Simulation summary

When the gas-phase ligand exchange Ru(C2H5)Cp(CO)2 + AlH3 → RuHCp(CO)2 + AlH2(C2H5) is calculated with ωB97X-D3(BJ), the reaction entropy at 298 K and 1 bar is 34.9 J/(mol K) and the zero-point contribution to the reaction enthalpy is 2.3 kJ/mol.
We ran RPBE//rev-vdW-DF2 on the reaction TiCpCl3* → TiCpCl2* + Cl* on Si-terminated C49-TiSi2(021) (axes a < c < b) (remark: DFT didn't follow the whole path) and found that its energy of the transition state relative to the gas-phase reactant is 1.06 eV.
When Al(CH₃)₃_ads → Al(CH₃)₂_ads + CH₃_ads on CuAl₂(001) (θ phase, Al termination, 8.2 preadsorbed Cl/nm²) (1.46 nm² cell) is calculated with optB88-vdW//rev-vdW-DF2 (remark: the same calculation in rev-vdW-DF2 missed its lab check on clean surfaces' barriers; the surface itself rearranges; the layer rearranges into a higher form than its reference, and a lower one may exist; it binds differently on the clean surface), the energy of the transition state less that on the clean surface, both relative to the gas is 0.63 eV.
When GaAs (F-43m) with 6.25% of the As atoms replaced by S (1.4×10²¹ cm⁻³) (periodic array of neutral dopants, at the undoped r2SCAN lattice, no spin-orbit coupling) is calculated with LAK on r2SCAN geometries (remark: not checked against measurements; the sampled k-points may miss some valleys), the Fermi level above the conduction band edge (undoped host with as many electrons in jellium) is 0.697 eV.